NiInGa<sub>2</sub> (Cmcm, No. 63) | r2SCAN meta-GGA | bare conduction-electron plasma energy E<sub>p</sub> 5.82 eV | lowest bare plasma energy over all polarisations 5.42 eV | first (lowest) plasmon energy 13.97 eV | −ε′/ε″ (633 nm) 0.29 | solar absorptance of an opaque sample 31 % | luminous transmittance T<sub>lum</sub> for a 10 nm thin film 12 %
Fe2AlGe (P4/mmm) | r2SCAN meta-GGA | bare conduction-electron plasma energy E<sub>p</sub> 4.19 eV | first (lowest) plasmon energy 20.28 eV | solar absorptance of an opaque sample 48 % | luminous transmittance T<sub>lum</sub> for a 10 nm thin film 31 % | mean imaginary part of the interband dielectric function from 800 to 2500 nm 21